First-principles data

[PBEsol] (0001)-oriented hcp zinc metal surface, thickness t = 16.8 Å: mean distance to the nearest neighbour = 2.612 Å, distance between the film's outermost nuclei = 14.29 Å, shortest distance between two atoms = 2.612 Å
[PBE] (100)-oriented ordered MoSi0.5Ge0.5 surface [P21], thickness t = 4.9 Å: mean distance to the nearest neighbour = 2.466 Å, distance between the film's outermost nuclei = 3.697 Å, shortest distance between two atoms = 2.394 Å
[PBE] (11-20)-oriented ordered Ga0.5Al0.5N surface [R3m], thickness t = 6.3 Å: mean distance to the nearest neighbour = 1.854 Å, distance between the film's outermost nuclei = 4.886 Å, shortest distance between two atoms = 1.801 Å
[PBE] (010)-oriented ScNbSi2 surface [Pmc21], thickness t = 10.4 Å: mean distance to the nearest neighbour = 2.532 Å, distance between the film's outermost nuclei = 9.410 Å, shortest distance between two atoms = 2.389 Å
[PBE] AuCuSnBi [P3m1], (11-20) surface, 6.7 Å film: mean distance to the nearest neighbour = 2.706 Å, distance between the film's outermost nuclei = 4.719 Å, shortest distance between two atoms = 2.637 Å
[PBE] (010)-oriented AlBN2 surface [Cm], thickness t = 6.7 Å: mean distance to the nearest neighbour = 1.553 Å, distance between the film's outermost nuclei = 5.607 Å, shortest distance between two atoms = 1.334 Å
[r2SCAN+D3(BJ)] GaTeCl [Pnnm], sheet, 2 layers: mean distance to the nearest neighbour = 2.330 Å, height between the outermost atoms = 12.46 Å, mean spacing of the layers = 7.257 Å
[LDA] ZrSiS [P4/nmm], (100) surface, 8.8 Å film: mean distance to the nearest neighbour = 2.530 Å, distance between the film's outermost nuclei = 7.151 Å, shortest distance between two atoms = 2.442 Å
[r2SCAN] (100)-oriented ThNi surface [Pnma], thickness t = 6.9 Å: mean distance to the nearest neighbour = 2.691 Å, distance between the film's outermost nuclei = 5.819 Å, shortest distance between two atoms = 2.647 Å
[PBE] SrFe2As2 (strontium iron arsenide), (101) film, thickness of about 8 Å, with substitution of the outermost As by Bi: mean distance to the nearest neighbour = 2.569 Å, height between the outermost atoms = 7.619 Å, distance from a replaced site to the nearest atom of the rest of the film = 2.608 Å
[PBEsol] Sc2In3AlN6, (010) film, around 10 Å in thickness, indices relative to the ordered structure's axes, outermost N exchanged for Sb: mean distance to the nearest neighbour = 2.249 Å, height between the outermost atoms = 11.86 Å, distance from a replaced site to the nearest atom of the rest of the film = 2.833 Å
[PBE+D3(BJ)] NbWS2Se2 [Cm], sheet, number of layers: 3: mean distance to the nearest neighbour = 2.462 Å, height between the outermost atoms = 15.38 Å, mean spacing of the layers = 6.044 Å